DFT results

Calculations on orthorhombic ordered Zr₁.₅Ti₀.₅Pd (space group Amm2, No. 38) with HSE06 yield a formation energy of -0.52 eV atom⁻¹.